## InAlO3 (R32), -1.5% biaxial strain in the (11-20) plane
PBE+D3(BJ) results
mean electron effective mass: 0.26 m_e